Compound & Symmetry & Functional & Remark & Result \\
\hline
In3Te2 & R-3m & r2SCAN & - & ω$_p$,mid/ω$_p$,max (principal values) 1; solar-weighted absorptance of a planar surface 44 %; visible light transmittance of a film 10 nm thick 13 %; LSPR quality factor −ε′/ε″ (λ = 633 nm) 0.00; reflectance at 633 nm 60 %; reflectance difference between polarizations at 633 nm 3 points \\
Ti2TlC & P63/mmc & r2SCAN & - & ω$_p$,mid/ω$_p$,max (principal values) 1; solar-weighted absorptance of a planar surface 46 %; visible light transmittance of a film 200 nm thick 0.00 %; LSPR quality factor −ε′/ε″ (λ = 555 nm) 0.00; reflectance at 555 nm 53 %; reflectance difference between polarizations at 555 nm 2 points \\
Mn$_2$HoPN & Cmcm, #63 & r2SCAN & - & ω$_p$,mid/ω$_p$,max (principal values) 0.97; solar-weighted absorptance of a planar surface 54 %; visible light transmittance of a film 200 nm thick 0.00 %; LSPR quality factor −ε′/ε″ (λ = 555 nm) 0.00; reflectance at 555 nm 42 %; reflectance difference between polarizations at 555 nm 10 points \\
MoNb$_2$Hf & Immm, #71 & r²SCAN+rVV10 & - & ω$_p$,mid/ω$_p$,max (principal values) 0.83; solar-weighted absorptance of a planar surface 35 %; visible light transmittance of a film 10 nm thick 20 %; LSPR quality factor −ε′/ε″ (λ = 633 nm) 0.05; reflectance at 633 nm 58 %; reflectance difference between polarizations at 633 nm 3 points \\
Sc5Ga2Bi & I4/mcm & r2SCAN & - & ω$_p$,mid/ω$_p$,max (principal values) 1; solar-weighted absorptance of a planar surface 51 %; visible light transmittance of a film 10 nm thick 37 %; LSPR quality factor −ε′/ε″ (λ = 633 nm) 0.06; reflectance at 633 nm 49 %; reflectance difference between polarizations at 633 nm 0 points \\
laitakarite (Bi$_4$Se$_3$) & - & r²SCAN+rVV10 & only rough, in a semimetal & ω$_p$,mid/ω$_p$,max (principal values) 1 \\
Sr3Zn8 & Immm & r2SCAN & - & ω$_p$,mid/ω$_p$,max (principal values) 0.99; solar-weighted absorptance of a planar surface 26 %; visible light transmittance of a film 200 nm thick 0.00 %; LSPR quality factor −ε′/ε″ (λ = 555 nm) 1.44; reflectance at 555 nm 71 %; reflectance difference between polarizations at 555 nm 29 points \\
CuZr$_2$GeSi$_3$ & Cmcm, #63 & r2SCAN & - & ω$_p$,mid/ω$_p$,max (principal values) 0.94; solar-weighted absorptance of a planar surface 44 %; visible light transmittance of a film 10 nm thick 18 %; LSPR quality factor −ε′/ε″ (λ = 633 nm) 0.00; reflectance at 633 nm 54 %; reflectance difference between polarizations at 633 nm 1 points \\
ordered Hf$_{0.5}$Ti$_{0.5}$B$_2$ & P6/mmm, #191 & r2SCAN & - & ω$_p$,mid/ω$_p$,max (principal values) 1; solar-weighted absorptance of a planar surface 43 %; visible light transmittance of a film 200 nm thick 0.00 %; LSPR quality factor −ε′/ε″ (λ = 555 nm) 0.00; reflectance at 555 nm 54 %; reflectance difference between polarizations at 555 nm 1 points \\
Ti2V3C4 & C2/m & r2SCAN & - & ω$_p$,mid/ω$_p$,max (principal values) 0.92; solar-weighted absorptance of a planar surface 46 %; visible light transmittance of a film 10 nm thick 26 %; LSPR quality factor −ε′/ε″ (λ = 633 nm) 0.00; reflectance at 633 nm 51 %; reflectance difference between polarizations at 633 nm 5 points \\
Pd$_3$S & Cmcm, #63 & r2SCAN & - & ω$_p$,mid/ω$_p$,max (principal values) 0.66; solar-weighted absorptance of a planar surface 45 %; visible light transmittance of a film 10 nm thick 39 %; LSPR quality factor −ε′/ε″ (λ = 633 nm) 0.44; reflectance at 633 nm 58 %; reflectance difference between polarizations at 633 nm 16 points \\
Sc$_3$SbSe$_2$ & P$\bar{3}$m1, #164 & r2SCAN & - & ω$_p$,mid/ω$_p$,max (principal values) 1; solar-weighted absorptance of a planar surface 53 %; visible light transmittance of a film 10 nm thick 51 %; LSPR quality factor −ε′/ε″ (λ = 633 nm) 0.00; reflectance at 633 nm 37 %; reflectance difference between polarizations at 633 nm 4 points \\